SevenNet-l3i5 (machine-learned potential) gives Ir4 Mn1 (I4/m) (remark: not the ground state) a VRH shear modulus G of 123.5 GPa, a Hill-averaged Young's modulus of 326.7 GPa, a stiffness matrix element C11 of 437.5 GPa, a stiffness matrix element C12 of 224.7 GPa, a stiffness matrix element C13 of 267.3 GPa and a stiffness matrix element C33 of 376.9 GPa. r2SCAN+SOC gives the (100) surface of Pt8Sb (I4/mmm) (8.4 Å film) a density of states within about 0.2 eV of the Fermi energy of 1.147 states/eV per atom. BEEF-vdW predicts that the (100) surface of TaMnPt2 (I4/mmm) (5.8 Å film) has an E_vac − E_F of 4.8 eV. r2SCAN+rVV10 predicts that a substitutional Cd impurity at the Mn site in Cs1 F4 Mn1 (P4/n) (on 1 of 4 sublattice sites) has a calculated widest gap in the density of states around E_F of 1.012 eV and a calculated gap between the highest occupied and lowest unoccupied levels of 1.012 eV.